When an O atom (bonded to 2 In and 2 Zn; 2.73 Å from the defect) at an O vacancy holding two H (charge +2; as one H on metal and a hydroxyl; the missing O was bonded to 1 In and 3 Zn; nearest metals Zn at 1.9 Å, In at 1.9 Å, Zn at 2.0 Å, Zn at 3.1 Å and Zn at 3.2 Å) in low-density amorphous InGaZnO₄ (4.75 g/cm³) is calculated with r²SCAN (remark: not checked against measurements; a learned potential made the glass; without the cell's charged background, about 0.2 eV higher per unit of positive charge; with the core hole its sign may differ), the initial-state oxygen 1s core-electron binding energy minus its mean value in the film without defects is 0.35 eV and the initial-state O 1s core-level binding energy shift relative to the same atom in the defect-free structure is 0.38 eV.